Calculated properties

When BaMg₂As₂ [P3̄m1, trigonal] (lattice fixed to that of BaMg₂P₂) is calculated with DFT (PBEsol), the calculated band gap is 0.94 eV.

When ordered Ba₀.₂₅Sr₀.₅Ca₀.₂₅Se [P2/m, monoclinic] is calculated with AM05 (remark: doubtful), the mean electron effective mass is 0.39 electron masses.